First-principles data

We ran r2SCAN on MgZnHfTiN4 (P2/m) ((001) in-plane biaxial strain of -1.2%) and found that its E_strained − E_unstrained is 4.680 meV per atom and its half-trace of the in-plane stress tensor (compression negative) is -6.069 GPa.
When Mo2Cr3Fe (R-3m) (+1.5% strain applied along the [11-20] axis) is calculated with PET-OMat-S (machine-learned potential), the E_strained − E_unstrained is 1.876 meV per atom and the uniaxial stress (+ tensile, − compressive) is 3.029 GPa.
We ran PET-OMat-S (machine-learned potential) on Si3Ge2Sn (P3m1) (-0.8% uniaxial strain along [0001]) and found that its E_strained − E_unstrained is 0.655 meV per atom and its uniaxial stress (+ tensile, − compressive) is -1.064 GPa.
We ran AM05 on ZnWO4 (P2/c) (-2% uniaxial strain along [010]) and found that its E_strained − E_unstrained is 1.803 meV per atom and its uniaxial stress (+ tensile, − compressive) is -2.775 GPa.
We ran r2SCAN on anatase (TiO2) ([001], [100] shear strain component = +1.5%) and found that its E_strained − E_unstrained is 0.404 meV per atom and its τ is 0.759 GPa.
We ran r2SCAN on ordered Si0.5Ge0.25Sn0.25 (Fmm2) (+0.5% strain applied along the [001] axis) and found that its E_strained − E_unstrained is 0.170 meV per atom and its uniaxial stress (+ tensile, − compressive) is 0.463 GPa.
We ran LDA on InAl3P2As2 (P-4m2) (+2% uniaxial strain along [110]) and found that its E_strained − E_unstrained is 2.102 meV per atom and its uniaxial stress (+ tensile, − compressive) is 1.555 GPa.
When SnSi6C (P-42m) ((001) in-plane biaxial strain of +2.4%) is calculated with HSE06, the E_strained − E_unstrained is 11.57 meV per atom and the half-trace of the in-plane stress tensor (compression negative) is 4.199 GPa.
When 1T-HfSe2 (P-3m1) ((0001) in-plane biaxial strain of -0.75%) is calculated with PET-OMat-S+D3(BJ) (machine-learned potential), the E_strained − E_unstrained is 1.241 meV per atom and the half-trace of the in-plane stress tensor (compression negative) is -1.094 GPa.
We ran GFN1-xTB (tight binding) on Pb2SeTe (R-3m) (-3% biaxial strain in the (0001) plane) and found that its E_strained − E_unstrained is 12.94 meV per atom and its half-trace of the in-plane stress tensor (compression negative) is -2.367 GPa.
We ran PBEsol on Ga2Al2PAs3 (Fmm2) ((001) in-plane biaxial strain of -1.5%) and found that its E_strained − E_unstrained is 3.737 meV per atom and its half-trace of the in-plane stress tensor (compression negative) is -1.838 GPa.
We ran PET-MAD-S 1.6 (machine-learned potential) on TaIr2Cu (I4/mmm) ((001) in-plane biaxial strain of -1.6%) and found that its E_strained − E_unstrained is 3.422 meV per atom and its half-trace of the in-plane stress tensor (compression negative) is -2.336 GPa.
When MnAl5 (P-62m) ((0001) in-plane biaxial strain of +0.5%) is calculated with r2SCAN, the E_strained − E_unstrained is 0.658 meV per atom and the half-trace of the in-plane stress tensor (compression negative) is 1.472 GPa.
We ran MS0 on RbSiH2 (C2) ((100) biaxial strain, ε_∥ = +2%, ε_⊥ = 0) and found that its E_strained − E_unstrained is 1.245 meV per atom and its half-trace of the in-plane stress tensor (compression negative) is 0.467 GPa.
We ran PBEsol on ordered AlAs0.25Sb0.75 (P3m1) (-1.5% strain applied along the [0001] axis) and found that its E_strained − E_unstrained is 2.096 meV per atom and its uniaxial stress (+ tensile, − compressive) is -1.589 GPa.
When ordered Ge0.5Si5.5C (R3m) (-2.4% strain applied along the [0001] axis) is calculated with SevenNet-0 (machine-learned potential), the E_strained − E_unstrained is 4.070 meV per atom and the uniaxial stress (+ tensile, − compressive) is -3.191 GPa.
When ordered Cd0.5Zn0.5S (P3m1) ((0001) in-plane biaxial strain of +1%) is calculated with Stillinger-Weber (force field), the E_strained − E_unstrained is 2.132 meV per atom and the half-trace of the in-plane stress tensor (compression negative) is 1.517 GPa.
We ran PBEsol on BeCdO2 (I-42d) (-2% strain applied along the [100] axis) and found that its E_strained − E_unstrained is 1.720 meV per atom and its uniaxial stress (+ tensile, − compressive) is -2.552 GPa.
We ran PBEsol on LaScIn2O6 (R-3) (-0.8% strain applied along the [11-20] axis) and found that its E_strained − E_unstrained is 0.514 meV per atom and its uniaxial stress (+ tensile, − compressive) is -1.371 GPa.
When α-Ga2O3 (+4.5% axial strain along [1-100] at fixed cross-section) is calculated with PET-OMat-S (machine-learned potential), the E_strained − E_unstrained is 19.90 meV per atom and the uniaxial stress (+ tensile, − compressive) is 13.18 GPa.
We ran r2SCAN on ZnTe (-0.8% strain applied along the [111] axis) and found that its E_strained − E_unstrained is 0.473 meV per atom and its uniaxial stress (+ tensile, − compressive) is -0.662 GPa.
When MgSbO2F (P21/m) (+1% strain applied along the [001] axis) is calculated with BEEF-vdW, the E_strained − E_unstrained is 0.287 meV per atom and the uniaxial stress (+ tensile, − compressive) is 0.698 GPa.
When GaAl2N3 (P63mc) ((0001) biaxial strain, ε_∥ = +1%, ε_⊥ = 0) is calculated with PBEsol, the E_strained − E_unstrained is 3.184 meV per atom and the half-trace of the in-plane stress tensor (compression negative) is 4.818 GPa.
We ran PBEsol on MoNiAl2 (Fm-3m) (+2% biaxial strain in the (001) plane) (remark: doubtful) and found that its E_strained − E_unstrained is 7.064 meV per atom.
We ran LDA on 10H-ZnS ((11-20) biaxial strain, ε_∥ = +1.5%, ε_⊥ = 0) and found that its E_strained − E_unstrained is 5.069 meV per atom and its half-trace of the in-plane stress tensor (compression negative) is 2.825 GPa.
We ran PET-MAD-S 1.6 (machine-learned potential) on Cd4SnSe5 (I4/mmm) (-1% uniaxial strain along [110]) and found that its E_strained − E_unstrained is 0.735 meV per atom and its uniaxial stress (+ tensile, − compressive) is -0.975 GPa.
When ordered In0.2Al0.8P (Imm2) ([100], [001] shear strain component = +6.75%) is calculated with PBEsol, the E_strained − E_unstrained is 16.84 meV per atom and the τ is 3.749 GPa.
When SnB2TiS6 (R-3) ((0001) biaxial strain, ε_∥ = +1%, ε_⊥ = 0) is calculated with PBEsol, the E_strained − E_unstrained is 1.991 meV per atom and the half-trace of the in-plane stress tensor (compression negative) is 1.607 GPa.
We ran PBEsol on ordered Zr0.75Ti0.25O2 (P-43m) ((001) in-plane biaxial strain of +0.8%) and found that its E_strained − E_unstrained is 1.812 meV per atom and its half-trace of the in-plane stress tensor (compression negative) is 3.330 GPa.
When ordered AgBr0.2I0.8 (I4/mmm) ((110) biaxial strain, ε_∥ = +2%, ε_⊥ = 0) is calculated with GFN1-xTB (tight binding), the E_strained − E_unstrained is 8.895 meV per atom and the half-trace of the in-plane stress tensor (compression negative) is 2.370 GPa.
We ran PBEsol on PbSnSeS (Pmm2) (+3% biaxial strain in the (100) plane, other dimensions held) and found that its E_strained − E_unstrained is 15.57 meV per atom and its half-trace of the in-plane stress tensor (compression negative) is 2.939 GPa.
When 4H-SiC ([0001], [1-100] shear strain component = +4.5%) is calculated with Tersoff (force field), the E_strained − E_unstrained is 10.42 meV per atom and the τ is 7.145 GPa.